HfMoCN (space group P3m1), -3% biaxial strain in the (0001) plane, other dimensions held by PBEsol → average nearest-neighbor distance 2.159 angstrom, shortest center-to-vertex distance in the Mo coordination polyhedron 2.119 angstrom, longest Mo–neighbour distance in the first coordination sphere 2.139 angstrom
Sn3SiC4 (space group P-43m), +0.5% biaxial strain in the (001) plane by MS2 (remark: doubtful: the k-points may have missed a band edge, or a crossing of bands) → electron band mass 0.42 mₑ
strontium hafnium niobium oxide (Sr₂HfNbO₆) (space group I4/m) by PBE → density ρ 6.609 g cm⁻³, average nearest-neighbor distance 2.169 angstrom, unit cell dimension a 5.751 angstrom, lattice constant c 8.244 angstrom, mean Nb-site bond distance (CN = 6) 2.038 angstrom
vanadium antimonide (V₃Sb₇) (space group Im3̄m), on the lattice of Mo3Sb7 by PBEsol → D(E) averaged from about 0.4 eV below to about 0.4 eV above EF 0.917 states/eV per atom